Computed values

Cd on Hf's site in monoclinic HfO2 (P21/c) (charge -1, spin 1/2, about C1 symmetry) was studied in PBEsol on HSE06 geometries (remark: this charge is never the stable one), where its total net spin on cadmium atoms equals 0.04 electrons, its total net spin on hafnium atoms equals -0.02 electrons and its total net spin on oxygen atoms equals 0.99 electrons.

Within rev-vdW-DF2, interstitial N inside the layer of free-standing monolayer InSe (remark: such values missed their lab check) is found to have a (+/0) charge transition level above the VBM of 0.29 eV, a (+/0) charge transition level below the CBM of 1.17 eV, a CTL (+1/0) w.r.t. vacuum of -5.86 eV, a (0/-) charge transition level above the VBM of 0.73 eV, a (0/-) charge transition level below the CBM of 0.73 eV and a CTL (0/-1) w.r.t. vacuum of -5.43 eV.